Calculated properties

Compound & Case & Method & Remark & Common logarithm of the fraction of sites occupied by the intact molecule at equilibrium at 250 °C, disregarding reactions \\
\hline
pristine (100) surface of TiN & H2 adsorbed on a full inhibitor layer of N,N-dimethylaniline (bound by PhNMe2 → C8H10N* + ½ H2; 2.2 per nm²), 1.78 nm² cell, gas at 10 Pa & transition-state theory on r2SCAN+rVV10 & this method missed its lab check on layers' densities and losses & -7.6 \\
clean W(110) & H2O adsorbed on a full inhibitor layer of (dimethylamino)dimethyl(octyl)silane (bound by SiMe2(nOct)(NMe2) → SiC11H26N* + CH3*; 1.3 per nm²), 1.48 nm² cell, gas at 10 Pa & transition-state theory on r2SCAN+rVV10 & this method missed its lab check on layers' densities and losses & -8.9 \\